Simulation summary

Within RPBE//rev-vdW-DF2, the dissociation of adsorbed CH$_3$CH into adsorbed CH$_3$ and CH on the Si-terminated TaSi$_2$(10-12) surface (remark: not checked against measurements) is found to have a reaction energy with each species adsorbed separately of -0.29 eV.
In-As bond breaking by acid hydrolysis (H$_3$O⁺, aqueous) in the InCl$_2$(H$_2$O)-AsH$_2$ cluster model of InAs (3 more waters included explicitly, 1 mol dm⁻³ etchant, proceeds by hydrolysis) was studied in r²SCAN-D4/SMD//B3LYP-D4 (remark: this method missed its lab check; includes the metal's uptake of water; the metal may hold too few waters), where its G$_{rel}$ of the reactant complex (RC) at 25 °C, with the infinitely separated reactants set to zero equals 26.3 kJ mol⁻¹, its Gibbs free energy of the first transition state (H transfer) relative to the separated reactants at 25 °C equals 65.2 kJ mol⁻¹, its G$_{INT}$ − ΣG(isolated reactants) at 25 °C for the intact-bond intermediate with nothing new on the metal apart from water equals 18.8 kJ mol⁻¹ and its Gibbs free energy of the product complex relative to the separated reactants at 25 °C equals 20.3 kJ mol⁻¹.
Within HSE06 (partly with r²SCAN force constants) + T-matrix and Boltzmann transport, a substitutional P impurity at the Mg site (P$_{Mg}$) in B1 MgO (defects of charge +1 at 1 × 10²⁰ cm⁻³, no scattering by free electrons or holes) (remark: the same calculation in r2SCAN missed its lab check on dopants that give free carriers; the defect's scattering is probably a little low) is found to have a κ$_L$ (300 K, defect IFC perturbation only) of 40.8 W/mK.
Within HSE06 on r²SCAN geometries, the Ga-site vacancy at the screw-type threading dislocation with Burgers vector c in hexagonal GaN (gallium nitride) in P6$_3$mc, #186 (pure screw, b = [0001] along its own line, minimum-energy core found, single defect in a cell 10.4 Å long along the line) (remark: the same calculation in r2SCAN missed its lab check in Si) is found to have an E$_b$ to the dislocation (E$_b$ > 0 attractive), E$_F$ − E$_{VBM}$ = 1.36 eV of 7.23 eV and an E$_b$ to the dislocation (E$_b$ > 0 attractive), E$_F$ − E$_{VBM}$ = 3.07 eV of 4.04 eV.
the reaction COOH* → CO* + OH* on Mo(110) was studied in optB88-vdW//rev-vdW-DF2 (remark: the same calculation in rev-vdW-DF2 missed its lab check), where its reaction barrier measured from the adsorbed reactant equals 0.32 eV.
The reaction C6H9* + H2O → hexyne + OH* at a full inhibitor layer of 3-hexyne (bound by hexyne → C6H9* + ½ H2; 3.4 per nm²) on clean tungsten (110) surface (1.48 nm² supercell) was studied in rev-vdW-DF2//r²SCAN+rVV10 (remark: r2SCAN+rVV10 missed its lab check on layers' densities and losses), where its activation barrier relative to the adsorbed state equals 0.17 eV, its transition-state energy relative to the separated reactants equals -0.11 eV, its reaction energy with the products still adsorbed, referenced to the separated reactants equals -1.01 eV, its net reaction energy with reactants and products at infinite separation equals 2.11 eV and its by-product desorption energy equals 3.11 eV.
Within r²SCAN-D4//ωB97X-D3(BJ), the gas-phase dissociative electron attachment e⁻ + GeH3(NHtBu) → GeH2(NHtBu)⁻ + H (remark: not checked against measurements) is found to have a thermochemical threshold at 0 K of 1.83 eV.
electron ionization of gaseous Fe(C$_2$H$_4$)(CO)$_3$ with neutral loss of Fe(C$_2$H$_4$)(CO)$_2$ to leave CO⁺ and 2 free electrons was studied in ωB97M-V//ωB97X-D3(BJ) (remark: not checked against measurements; a ground state's spin is unsure), where its thermochemical threshold at 0 K equals 15.19 eV.
the gas-phase reaction e + HfCl$_3$(NH$_2$) → HfCl$_2$(NH$_2$) + Cl⁺ + 2e was studied in B2GP-PLYP-D3(BJ)//ωB97X-D3(BJ) (remark: not checked against measurements), where its thermochemical threshold at 0 K equals 18.19 eV.
Within optB88-vdW//r²SCAN+rVV10, tetrakis(dimethylamido)hafnium adsorbed on a full inhibitor layer of 1,2,4-triazole (bound by triazole + OH* → C2H2N3* + H2O; 3.4 per nm²) on a-SiO$_2$ with an OH site density of 4.1 sites/nm² (1.45 nm² supercell) (remark: not checked against measurements; one patch of a glass that a learned potential made; the slab has a lower form) is found to have an adsorption energy for molecular (undissociated) adsorption, negative if favourable of -1.27 eV.
Within a mean-field microkinetic model on rev-vdW-DF2 (worse than guessing on published processes), thermal ALD of Ru on Ru(0001) from Ru(acac)2(CO)2, then NH3 (doses: 10 Pa for 2 s then 100 Pa for 10 s, with 5 s purges, acac: acetylacetonate) (remark: this model missed its lab check; the model has no sink for the precursor's carbon, so any that stays limits growth; no sign that the precursor is stable; rests on which adsorbates are assumed to crowd each other; the precursor may go on decomposing, so the real window may end far lower; the film may be impure) is found to have an upper bound of the ALD temperature window, 50–400 °C scan of 400 °C.
A vacancy–H defect pair (V$_{Si}$–H$_{i}$) in sinoite (Si$_2$N$_2$O) (charge -2, spin 1/2, about C1 symmetry, nucleus: Si with 3 N at 1.63 to 1.77 Å and 1 O at 1.67 Å, 4.58 Å from the atom with the most spin) was studied in HSE06 (remark: the isotropic part lacks core polarization), where its smallest-magnitude principal value of the ²⁹Si hyperfine tensor equals -5.95 MHz, its intermediate-magnitude principal value of the ²⁹Si hyperfine tensor equals -6.11 MHz and its ²⁹Si principal hyperfine coupling constant of largest magnitude equals -8.57 MHz.
Within harmonic transition-state theory on RPBE//rev-vdW-DF2, the reaction CH2CNCH* → CHCNCH* + H* on Ir(111) is found to have a log10 k$_{fwd}$ (s⁻¹) at 200 °C of 8.9, a log10 k$_{fwd}$ (s⁻¹) at 300 °C of 9.7, a log10 k$_{fwd}$ (s⁻¹) at 400 °C of 10.2 and a log₁₀(k_−1/s⁻¹), reverse step, per site with θ = 1 for each reacting adsorbate, T = 300 °C of 7.3.
A Si–vacancy defect pair (Si$_{N}$–V$_{N}$) in β-Si$_3$N$_4$ (charge +1, spin 1/2, on the N site with 3 Si at a mean 1.73 Å and the N site with 3 Si at a mean 1.74 Å, about C1 symmetry, nucleus: Si with 4 N at 1.72 to 1.74 Å, 5.93 Å from the atom with the most spin) was studied in DD-PBE0 on HSE06 geometries, where its integrated spin magnetization in the atom's Voronoi volume equals 0.009 electrons.
Within rev-vdW-DF2//r²SCAN+rVV10, the reaction OH* + Hthd → thd* + H2O (Hthd = 2,2,6,6-tetramethyl-3,5-heptanedione (enol)) on a-Al$_2$O$_3$ with an OH site density of 7.2 sites/nm² (2.22 nm² supercell) (remark: not checked against measurements; one patch of a glass that a learned potential made; the slab has a lower form) is found to have a reaction energy with the products still adsorbed, referenced to the separated reactants of -1.06 eV, a net reaction energy with reactants and products at infinite separation of -0.39 eV and a by-product desorption energy of 0.66 eV.
hydrogen interstitial (H_i) in amorphous InGaZnO$_4$ (number of atoms: 168, sample index: 4) was studied in r²SCAN + transition-state theory (remark: a learned potential made the glass; the activation energy is too high, to judge by measurements), where its E$_a$ of defect diffusion in charge state +1, 100–400 °C equals 1.37 eV and its log₁₀(D₀ / cm² s⁻¹) for charge state +1, 100–400 °C equals -0.2.
Within rev-vdW-DF2//r²SCAN+rVV10, the reaction NH2* + H* → NH3(g) (recombinative desorption) at two neighbouring top atoms (Ga-NH2 and Ga-H) on otherwise H-covered GaN(0001), with one Sc atom in the nearest like top site that isn't bonded to the site (H on three top atoms in four, 1.05 nm² cell) (remark: r2SCAN+rVV10 missed its lab check on barriers; the surface rearranged as it relaxed) is found to have an activation energy E$_a$ of 2.05 eV, a barrier for the back reaction of the adsorbed products of 0.32 eV and an overall energy barrier including desorption (largest rise from any state to a later one) of 2.63 eV.
Within scalar-relativistic MP2, a two-atom system of uncharged Tc and Bi in free space (lowest electronic state found, relative to the separated-atom limit) (remark: not checked against measurements; lacks spin-orbit coupling, which matters here) is found to have a pair potential V(r) at r = 1.2 Å of 132.6 eV, a pair potential V(r) at r = 1.3 Å of 87.36 eV, a pair potential V(r) at r = 1.4 Å of 57.14 eV, a pair potential V(r) at r = 1.5 Å of 38.33 eV, a pair potential V(r) at r = 1.8 Å of 9.169 eV and a pair potential V(r) at r = 2 Å of 1.595 eV.
Within optB88-vdW//rev-vdW-DF2, the reaction Ir(C2H4)2Cp(g) + 1/2 [Al(N(CH3)2)3]2(g) → IrAl(s) + 2/3 CpH(g) + 3 CH3NCH2(g) + 8/3 C2H4(g) + 1/3 CH4(g) (remark: this method missed its lab check, putting depositions too far uphill) is found to have an electronic reaction energy ΔE$_r$ of 3.04 eV, a Gibbs free energy change at 200 °C for gaseous reactants and products each at 1 bar of -1.49 eV, a Gibbs free energy change at 300 °C for gaseous reactants and products each at 1 bar of -2.34 eV and a Gibbs free energy change at 400 °C for gaseous reactants and products each at 1 bar of -3.18 eV.
Within HSE06 ΔSCF on r²SCAN+rVV10 geometries, an Os atom (bonded to 4 O) of gaseous osmium tetroxide (OsO4) (isolated molecular species) (remark: its lab check passed, but lacked some of these elements; functionals disagree widely; less sure for a transition metal in a compound) is found to have a core-level Os 4f7/2 binding-energy shift (relative to Os bonded to 10 C in gaseous OsCp2) of 9.71 eV.
Within r²SCAN, Cu substituting for Al at the coincidence interface of NiAl(110) with O-terminated α-quartz SiO2(0001) (one solute atom per 1.74 nm², matched at 15:8 surface cells, rotated by 30°, SiO2 strained by 2.9% and 0.8%) (remark: not checked against measurements; an idealized interface, with no sites tried inside the SiO2; the partner has distorted) is found to have a min E$_{seg}$ vs. substitutional solute in bulk NiAl (E$_{seg}$ < 0: segregation favored) of -0.16 eV.
the gas-phase reaction Cr(iPr-fmd)3 → Cr(iPr-fmd)2 + iPr-fmd (iPr-fmd: N,N'-diisopropylformamidinato) was studied in ωB97M(2)//PBE0-D3(BJ) (remark: not checked against measurements), where its bond-breaking enthalpy at 298 K equals 300.9 kJ mol⁻¹.
the TS of the silylation TiI4(g) + Si2H6(g) → Ti(SiH3)I3(g) + SiH3I(g) (singlet path) was studied in ωB97X-D3(BJ), where its magnitude of the imaginary wavenumber equals 212 cm⁻¹, its bond length d_Ti–H of the additional bond between the two reacting species equals 2.12 angstrom, its Ti-H Mayer bond order (extra bond between the reactants) equals 0.21, its bond length d_Ti–Si of the additional bond between the two reacting species equals 2.89 angstrom, its Ti-Si Mayer bond order (extra bond between the reactants) equals 0.28 and its q$_{Hirshfeld}$ (first reactant fragment) equals -0.04 e.
An In atom (neighbours O at 2.03, 2.19, 2.24, 2.31 and 2.39 Å; nearest metal Ga at 3.26 Å; 1.79 Å from the defect) at an O vacancy holding one H (charge 0; as H on metal; the missing O was bonded to 3 In and 1 Ga; nearest metals In at 1.8 Å, In at 1.9 Å, In at 2.5 Å, In at 3.3 Å and In at 3.4 Å) in amorphous In-Ga-Zn oxide (In:Ga:Zn = 4:1:1) was studied in r²SCAN (remark: a learned potential made the glass; it may ionize in a larger cell; this form is never the stable one in HSE06), where its s-like net spin within the atom's PAW radius equals 0.053 electrons, its on-site p spin magnetisation within the PAW radius equals 0.040 electrons and its d component of the site-projected spin magnetisation (PAW sphere) equals 0.007 electrons.
an extra Cu atom in organosilicate glass (SiCOH) with CH2 as a quarter of its bridges (charge +1, mean over cells) was studied in HSE06 on r²SCAN geometries (remark: not checked against measurements; the glass is a bond-switching model), where its barrier to diffuse 10 Å from its lowest-energy site equals 0.74 eV.
Within r²SCAN with spin–orbit coupling, orthorhombic Hf$_3$P$_2$ (hafnium phosphide) in Pnma, #62 (structure optimized with r2SCAN, axes chosen so that a > c > b) is found to have an areal ballistic conductance for transport normal to the (001) plane of 0.232 ×10¹⁵ S/m², an areal ballistic conductance for transport normal to the (100) plane of 0.227 ×10¹⁵ S/m², an areal ballistic conductance for transport normal to the (010) plane of 0.223 ×10¹⁵ S/m², an areal ballistic conductance for transport normal to the (110) plane of 0.225 ×10¹⁵ S/m², an areal ballistic conductance for transport normal to the (101) plane of 0.236 ×10¹⁵ S/m² and an areal ballistic conductance for transport normal to the (011) plane of 0.230 ×10¹⁵ S/m².
the gas-phase dissociation RhF2Cl → RhF2 + Cl was studied in ωB97M-V//ωB97X-D3(BJ) (remark: not checked against measurements), where its bond dissociation energy D_0 equals 1.85 eV.
Within PBEsol ΔSCF on r²SCAN+rVV10 geometries, an O atom (in OH; bonded to H, and to Ti of the surface; donating an H bond to O; one of 2 alike) of reacted H2O2 (split into 2 × OH (on Ti)) on clean TiN(100) (adsorbate coverage of 0.86 per nm²) (remark: not checked against measurements; other products may be lower) is found to have a vacuum-referenced O 1s binding-energy shift ΔE$_b$ (adsorbate-free work function φ added) from O attached to H and O in gaseous H$_2$O$_2$ of -7.49 eV.
Within r²SCAN, an O atom (bonded to 2 Ga and 1 Zn; 2.88 Å from the defect) at an O vacancy holding one H (charge -1; as H on metal; the missing O was bonded to 3 In and 1 Ga; nearest metals Ga at 2.0 Å, In at 2.3 Å, In at 2.3 Å, In at 2.8 Å and Zn at 3.5 Å) in amorphous InGaZnO_x (In/Ga/Zn molar ratio 3/2/1) (remark: such values missed their lab check; a learned potential made the glass; it may ionize in a larger cell; metals trap two of the electrons, and in HSE06 such forms are almost never as stable as charge +1; includes a lasting rearrangement of the glass; the sign means little, as η is near 1) is found to have a nuclear quadrupole coupling constant C_Q of ¹⁷O of 3.52 MHz and a η (EFG) of 0.90.
an m-ZrO$_2$ (110) slab in vacuum (P21/c, 7 cation layers) (bare surfaces) was studied in r²SCAN+rVV10 (remark: not checked against measurements; the k-mesh can miss a band edge), where its electron affinity from the bulk band edge for the surface with the higher vacuum level equals 2.03 eV and its depth of the bulk conduction band minimum below vacuum on the lower-vacuum-level side equals 1.97 eV.
an isolated Mo adatom on Cl-passivated Si(111) with one Cl per top-layer Si atom was studied in HSE06//r²SCAN+rVV10 (remark: the same calculation in r2SCAN+rVV10 missed its lab check on barriers; it has partly or wholly broken a bond of the surface; assumes that the spin changes freely along the path), where its lowest hopping diffusion barrier equals 0.665 eV.
Within LDA, Y-substituted wurtzite GaN (33.3% cation-site substitution) (biaxially strained (+1%) (0001) film, single Ga$_{32}$Y$_{16}$N$_{48}$ SQS, coherent polarization reversal through the layered hexagonal phase) (remark: the same calculation in r2SCAN+rVV10 missed its lab check; real films switch at far lower fields) is found to have an intrinsic switching field from the maximum slope of the energy path, forward of 25.3 MV/cm and an intrinsic E$_c$ from the steepest slope of the path (backward) of 25.5 MV/cm.